With mBJ, we obtain for PbGe4SiN8 in R3m an orientationally averaged effective hole mass (harmonic average) of 0.861 m_e.
Calculations on cubic HgTe in F-43m (under biaxial strain of +0.5% in the (110) plane) with r²SCAN yield an elastic strain energy of 0.325 meV atom⁻¹ and a mean in-plane stress σ∥ (positive = tensile) of 0.305 GPa.
With SevenNet-0 (machine-learned potential), we obtain for BaPtAu4 in Cmmm (at 4 GPa) (remark: without LO-TO splitting) a highest-frequency Γ mode without LO–TO splitting of 153 cm^-1.
With PBEsol+SOC, we obtain for intermetallic CrAu5 in Cmmm (under biaxial strain of -2.25% in the (001) plane) a D(E) averaged from about 0.4 eV below to about 0.4 eV above EF of 0.444 states/eV per atom, a largest on-site spin moment of 3.556 μB and a maximum absolute site-resolved orbital moment m_orb of 0.027 μB.
With vdW-DF3-opt1, we obtain for 4H-ZnS (applied [1-100]–[11-20] shear of +2.25%) an elastic strain energy of 1.038 meV atom⁻¹ and a shear stress σs of 0.738 GPa.
With PBEsol, we obtain for Tl4CdP4S in R3m a single-crystal elastic constant C44 of 20.47 GPa, a Voigt-Reuss-Hill Poisson ratio ν_VRH of 0.310, a longitudinal acoustic velocity (polycrystalline average) of 3.597 km/s, a speed of sound (shear waves, polycrystal) of 1.888 km/s and a Debye temperature from elastic constants of 210.2 K.
Calculations on Sr4BaN2S2 in C2/m with r2SCAN+D3(BJ) (remark: without LO-TO splitting) yield a highest-frequency Γ mode without LO–TO splitting of 389 cm^-1.
Calculations on intermetallic TiZn in Cmmm with PBEsol yield a D(E) averaged from about 0.4 eV below to about 0.4 eV above EF of 0.712 states/eV per atom.
Calculations on Ti3Mg2 in R-3m with EAM (force field) yield a lowest optical-branch frequency at the BZ center (negative for an imaginary mode) of 153.6 cm^-1.
With PBEsol, we obtain for intermetallic Ta2Ru6AlZn3 in I4mm a compression modulus of 232 GPa.
With PET-OMat-S (machine-learned potential), we obtain for beryllium zinc mercury selenide (Be2ZnHgSe4) in I-4 a formation energy of -0.60 eV per atom.
Calculations on CuBC4N4 in P-43m (-2.4% biaxial strain in the (111) plane) with PBEsol yield a volume per atom of 15.3 A^3/atom.